When AuF₃ (gold trifluoride) [R3̄c] is calculated with r²SCAN (remark: without LO-TO splitting), the highest optical phonon frequency at Γ is 518 1/cm. We ran r²SCAN on BaMg₃C₄O₁₂ [R32] (remark: without LO-TO splitting) and found that its highest optical phonon frequency at Γ is 1546 1/cm. We ran r²SCAN on Gd3BiO7 [P-1] (remark: without LO-TO splitting) and found that its highest optical phonon frequency at Γ is 666 1/cm. When CsCN7 [P212121] is calculated with r²SCAN (remark: without LO-TO splitting), the highest optical phonon frequency at Γ is 2247 1/cm. We ran r²SCAN on RbEu3F10 [Fm-3m] (remark: without LO-TO splitting) and found that its highest optical phonon frequency at Γ is 474 1/cm. We ran r2SCAN+rVV10 on Rb₂Te₂ [P6̄2m] (remark: without LO-TO splitting) and found that its highest optical phonon frequency at Γ is 176 1/cm. When CoGaRhO4 [P4122] is calculated with r2SCAN+U (remark: without LO-TO splitting), the highest optical phonon frequency at Γ is 658 1/cm. We ran r2SCAN+U on MgFeSiO4 [Pnma] (remark: without LO-TO splitting) and found that its highest optical phonon frequency at Γ is 954 1/cm.